{"formula": "NbOI₂ monolayer (NbOI₂ structure type)", "case": "at -2% strain along the halogen-bridged axis with the other axis held, in a form with no polar shift, on the polar form's lattice", "xc": "DFT-LDA", "remark": "not checked against measurements; it has no polar well", "energy relative to the polar form [meV per 8-atom cell]": 0.0}
{"formula": "amorphous oxide with a metal composition of In:Ga:Zn = 1:2:1", "case": "Ga atom (bonded to 5 O; 3.66 Å from the defect) at an O vacancy (charge +2; the missing O was bonded to 2 In, 1 Ga and 1 Zn; nearest metals In at 2.3 Å, In at 2.5 Å, Ga at 2.5 Å, Zn at 2.5 Å and In at 3.3 Å)", "xc": "HSE06 on r2SCAN geometries", "remark": "such values missed their lab check; a learned potential made the glass", "quadrupole coupling C_Q of ⁷¹Ga [MHz]": 13.3}
{"formula": "germanium", "case": "Tiᵢ center, charge state +2, total spin S = 1, near-C₃ᵥ symmetry, experimental lattice constants", "xc": "DD-PBE0 on HSE06 geometries", "net spin on all the Ge atoms [electrons]": 0.66, "net spin on all the Ti atoms [electrons]": 1.34}
{"formula": "sinoite (disilicon dinitride oxide)", "case": "nearest-neighbor Al_{Si}–O_{N} pair, charge -1, spin 1/2, about C1 symmetry, nucleus: Si with 1 O at 1.62 Å and 2 N at 1.74 to 1.75 Å, with the most spin", "xc": "r2SCAN on HSE06 geometries", "remark": "this charge is never the stable one", "net spin on the atom (in its Voronoi cell) [electrons]": 0.618}
{"formula": "SiH₃ adsorbate on the Si termination of CoSi₂(111) with an existing CH₃ adlayer (5.4 CH₃ nm⁻²)", "case": "periodic surface cell of 1.12 square nanometres", "xc": "rev-vdW-DF2", "remark": "the surface itself rearranges", "net Bader charge on the adsorbate [e]": -0.20, "work function change on adsorption [eV]": -0.04, "highest harmonic wavenumber of the adsorbate [cm-1]": 2105}
{"formula": "bilayer of α-In₂Se₃-type In₂S₃, top layer fourfold side down and bottom layer fourfold side up, sliding from AcBbA BcCaB to AcBbA CaAbC stacking", "case": "in-plane lattice strained -2% along both axes, site letters run upward, cations lowercase and anions uppercase", "xc": "DFT-LDA", "remark": "the same calculation in r2SCAN+rVV10 missed its lab check; a layer's own planes slip at some shifts, so it may keep its form only by symmetry", "width of a shear domain wall (Frenkel-Kontorova model) [nm]": 3.66}
{"formula": "Al(CH3)3 adsorbed on Al-terminated θ-CuAl2(001) precovered with 3.8 (Cp) per nm²", "case": "periodic surface cell of 1.83 square nanometres", "xc": "rev-vdW-DF2", "remark": "this method missed its lab check on clean surfaces; the surface itself rearranges; the search may have missed a lower arrangement of the layer", "adsorption energy (negative if bound) [eV]": -0.83}
{"formula": "MeOH adsorbed on GaAs(100)-(2×2), ending in As dimers with one H each", "case": "molecular adsorbate, areal density 0.78 nm⁻²", "xc": "r2SCAN+rVV10", "shortest nonbonded distance from adsorbate H to surface As [Å]": 2.56, "largest change in O-H bond length on adsorption [Å]": 0.008, "largest change in C-O bond length on adsorption [Å]": 0.006, "largest change in C-H bond length on adsorption [Å]": -0.006}
{"formula": "surface reaction Ni(PF₃)₂_ads → Ni(PF₃)_ads + PF₃_ads on Ni₂Al₃(101̄1), Al termination", "xc": "harmonic transition-state theory on optB88-vdW//rev-vdW-DF2", "remark": "the same calculation in rev-vdW-DF2 missed its lab check on barriers", "log10 of the forward rate constant in s⁻¹ (200 °C)": 1.4, "log10 of the forward rate constant in s⁻¹ (300 °C)": 3.4, "log10 of the forward rate constant in s⁻¹ (400 °C)": 4.8}
{"formula": "hydroxylated α-cristobalite SiO₂(101) (single silanols, 4.9 OH/nm²)", "case": "band of the symmetric C-H stretch of CH3 bonded to O (2 modes per cell) at the reacting site after the step O-Hf(OMe)3* → O-HfH(OMe)2* + H2C=O (earlier: Hf(OMe)4 monomer binds at O-H and loses OMe as MeOH), slab model with a cell area of 1.6 nm²", "xc": "GGA-PBEsol", "remark": "not checked against measurements; another conformer than in r2SCAN+rVV10; the product may have lower forms; rough, from few k-points", "infrared intensity (per cell, summed over both in-plane directions) [km/mol]": 64}
{"formula": "gaseous SbH2I", "case": "name: dihydridoiodoantimony", "xc": "binary-encounter-Bethe (BEB) theory on G0W0 levels//ωB97X-D3(BJ)", "remark": "not checked against measurements", "electron energy at the peak of the ionization cross section [eV]": 52}
{"formula": "Ga_Al near the Al₂O₃/Al₀.₂₅Ga₀.₇₅N(0001) interface", "case": "a-Al₂O₃/Al₀.₂₅Ga₀.₇₅N(0001) Ga-face, interface 1, 4.8 Å into the a-Al₂O₃, site bonded to 4 O", "xc": "r²SCAN", "remark": "one site in one model; the same calculation in HSE06 missed its lab check", "effective correlation energy U (charge -1) [eV]": -0.61}
{"formula": "rutile titanium dioxide", "case": "Fe_{Ti} center, spin-polarized, total moment 4 μB at charge state +2 and 3 μB at charge state +1", "xc": "HSE", "remark": "one charge is never the lowest (negative U); the spin is unsure; depends on the cell's size; the host also self-traps holes; from an extrapolated curve; such barriers missed their lab check, and real ones can be far lower", "classical capture barrier from the configuration-coordinate curves (hole capture at charge +1) [eV]": 0.06, "Marcus capture barrier (hole capture at charge +1) [eV]": 0.06}
{"formula": "hafnium-doped GeO₂ in the rutile (P42/mnm) structure (Hf on 4.17% of Ge sites, 1.5×10²¹ Hf atoms per cm³)", "case": "periodic charge-neutral doping, pristine r2SCAN lattice constants, SOC not included", "xc": "LAK on r2SCAN geometries", "remark": "not checked against measurements", "band velocity relative to the undoped band's (corrected for the array's band folding, conduction band, at the level that one electron per dopant would reach)": 0.95, "spectral weight kept by the unfolded band (conduction band, at the level that one electron per dopant would reach) [%]": 95, "share of the band on Hf (conduction band, at the level that one electron per dopant would reach) [%]": 0.7, "share of the band on the replaced atom before doping (conduction band, at the level that one electron per dopant would reach) [%]": 2.4}
{"formula": "reaction Ti(N(CH3)2)3(Cp)* → Ti(N(CH3)2)3* + (Cp)* on Si-terminated C54-TiSi2(111) precovered with 13.2 H per nm²", "case": "periodic surface cell of 1.82 square nanometres", "xc": "harmonic transition-state theory on r2SCAN+rVV10//rev-vdW-DF2", "remark": "the same calculation in rev-vdW-DF2 missed its lab check on clean surfaces' barriers; the surface itself rearranges; the layer rearranges into a lower form than its reference; counts from the reactant's rearranged layer; the top may be too high, as its layer is in a higher form than the reactant's; the search may have missed a lower arrangement of the layer; may include a further rebuilding of the surface; may be too fast, as any rise to the separated fragments isn't counted", "log10 of the forward rate constant in s⁻¹ (200 °C)": -2.5, "log10 of the forward rate constant in s⁻¹ (300 °C)": 0.2, "log10 of the forward rate constant in s⁻¹ (400 °C)": 2.1}
{"formula": "In₄AsP₃", "sg": "No. 215", "case": "Kᵢ center, chemically ordered alloy", "xc": "r2SCAN+rVV10 with HSE06 band edges + a hydrogenic model with r2SCAN's band mass", "remark": "a lower state may be missing", "transition level above valence band (+1/0) [eV]": 1.14, "transition level below conduction band (+1/0) [eV]": 0.01}